Computed values

[r2SCAN+rVV10] rock salt GaN with Sc on 66.7% of the cation sites, stress-free, one quasi-random Sc32Ga16N48 cell (remark: the same calculation in HSE06 missed its lab check): calculated band gap (counting any defect levels) = 1.13 eV